Simulation summary

According to r2SCAN+D3(BJ), C5H7N11O6 (P-1) (at 1 GPa) (remark: doubtful) has a harmonic mean of the directional hole effective masses of 8.065 m_0. According to LAK, K2Au2ZrTe4 (C222) has a median energy of optical excitations of 3.406 eV. At the PBEsol+SOC level, CaMgMnGa2 (P4/mmm) shows a magnetic moment of 0.1 μB/atom. At the PBEsol level, MgMnCu4Zn2 (P4/mmm) (+3% biaxial strain in the (100) plane, other dimensions held) shows a magnetic moment of 0.0 μB/atom.